Formula, Space group, Functional, Resistivity–mean free path product along the worst axis [×10⁻¹⁶ Ω m²]
La3Pt2Si4, No. 12, r2SCAN, 43.7